Calculated properties

Compound; Symmetry; System; Theory; Remark; Result
CuCrO2; Cmcm; +1.5% uniaxial strain along [100]; PBEsol; -; "first-shell Cu bond distance (max.) 1.833 Å; strain averaged over the two transverse directions -0.310 %"
Cd₄BeSSe₄; #44; -; r²SCAN; doubtful; "mean clamped-ion dielectric constant 6.231; directionally averaged long-wavelength refractive index 2.496"
NiRhP; #129; -; r²SCAN; -; average volume per atom 11.8 Å3/atom
Ca₂STe; #123; -; PBEsol; without LO-TO splitting; highest-frequency Γ mode without LO–TO splitting 240 1/cm